First-principles data

1. HfPt2Au (P4/mmm): DFT-LDA volume 16 Å3/atom
2. Rh2ZnGe (P4/mmm): DFT (PBEsol) DOS near EF (about ±0.2 eV) 0.380 states/eV per atom, ⟨vF⟩ 4.463 10⁵ m/s, VRH shear modulus G 57.03 GPa, Young's modulus (Voigt–Reuss–Hill average) 156.6 GPa, C11 276.8 GPa, C12 182.0 GPa